1. LaCu2Si2 (space group I4/mmm): LDA atomic volume 16.3 A^3/atom
2. In2GaAs3 (space group #156), biaxial ε_∥ = +4.5%, (0001) plane: PBEsol out-of-plane strain normal to (0001) -2.467 %